DFT results

1. C dangling bond (backed by three C, a C on a Si site of the top layer) with added S near the interface of SiO2 on the polar faces of 4H-SiC (model 4), 1.1 Å deep in 4H-SiC, interface 1, Si-face (0001) 4H-SiC/SiO2: HSE (remark: one site in one model; its depth differs with its charge) net magnetic moment (spin only) in charge state +1 2 μB, closest-neighbor bond length of the S atom, to C, charge state +1 1.761 Å, atomic charge of S in the intrinsic atomic orbital basis, charge state +1 0.61 e, largest atomic Hirshfeld spin population, on S, charge state +1 1.37 μB
2. ruthenium interstitial in amorphous La2O3, charge state +4, ground-state site in each structural model, averaged over models: r²SCAN (remark: a learned potential made the glass) N↑ − N↓ 2.7 μB
3. one S atom on free-standing graphene with a single C vacancy whose 3 rim atoms are replaced by N, position: landing site: RPBE-D3(0) on r²SCAN+rVV10 geometries total m_spin 0.99 μB
4. N substituting for O near the interface of Al2O3 on Al0.25Ga0.75N(0001), interface 1, Al0.25Ga0.75N (0001) (Ga face)/amorphous Al2O3, d = 2.8 Å into the Al2O3, site bonded to 4 Al atoms: HSE (remark: one site in one model) net magnetic moment (spin only) in charge state -1 0.00 μB, closest-neighbor bond length of the N atom, to Al, charge state -1 1.818 Å, atomic charge of N in the intrinsic atomic orbital basis, charge state -1 -1.15 e